DFT results

When a pair made of interstitial H and Ti replacing Hf in HZO (#7) (polar orthorhombic phase, Hf and Zr in alternate (001) planes, charge 0, spin 1/2, about C1 symmetry, nucleus: O with 1 Ti at 2.08 Å, 2 Zr at 2.13 to 2.24 Å and 1 Hf at 2.21 Å, 2.08 Å from the atom with the most spin) is calculated with r²SCAN on HSE06 geometries (remark: in a test radical the isotropic part was over 25% off the all-electron value), the ¹⁷O isotropic hyperfine coupling constant is 0.74 MHz and the electron–nuclear dipolar coupling constant T for ¹⁷O (A∥ = A_iso + 2T) is -2.44 MHz.